- bismuth oxide BiO2 [C2/c, no. 15], (110) facet: r2SCAN (remark: may be polar) surface energy 1.1 J/m^2
- LiIn3As2S2 [P-4m2]: r2SCAN formation energy per atom -0.7 eV/atom
- gadolinium manganese aluminum oxide Gd8MnAl7O24 [P-1, no. 2]: r2SCAN formation energy per atom -3.5 eV/atom
- CuSi23O48 [C2]: r²SCAN0 calculated density 2.71 g/cc, energy above the convex hull of competing phases 61 meV/atom
- zinc hafnium nitride ZnHfN2 [P3m1, no. 156]: r2SCAN formation energy per atom -1.2 eV/atom
- Fe3Co5 intermetallic [Cmmm, no. 65], (001) facet: r2SCAN surface energy 2.5 J/m^2
- MnFe2Co3 intermetallic [P4/mmm, no. 123], (111) facet: r2SCAN surface energy 2.9 J/m^2
- Sr7MgAl12O24Se2 [R3m]: r2SCAN average volume per atom 17 Å3/atom
- alpha-CoV2O6: r²SCAN+U+rVV10 shear elastic modulus 52 GPa, Young's modulus (Y) 133 GPa
- strontium zinc phosphide SrZn2P2 [P-3m1, no. 164], neutral Sr monovacancy (V_{Sr}), Sr-rich chemical potentials: r2SCAN formation energy E_f 4.1 eV
- V6AuAl [Pm-3]: r2SCAN formation energy per atom -0.2 eV/atom
- Sn3Te2Se [P-3m1, no. 164]: r²SCAN+rVV10 equilibrium crystal shape (ECS) elongation 1.04, flatness of the Wulff construction 1, fractional area of the dominant set of symmetry-equivalent faces on the Wulff polyhedron 34 %, ⟨γ⟩_Wulff 0.355 J/m^2, formation energy E_f of 5 nm NPs -0.246 eV/atom, equilibrium morphology sphericity 0.96